Calculations on K(i) in CdI2-type hafnium disulfide with DD-RSH-CAM yield a shortest K–S bond length, q = +1 of 2.76 Å.